Crystal  Space group  Functional  Result
Nb4Li2O11  C2/m  r²SCAN+rVV10  average QTAIM atomic volume of Li 3.9 Å^3; average QTAIM atomic volume of Nb 9.8 Å^3; average QTAIM atomic volume of O 16.3 Å^3
InGaSe3  C2/m  r²SCAN+rVV10  closest Ga–Se contact distance 2.36 angstrom; closest In–Se contact distance 2.64 angstrom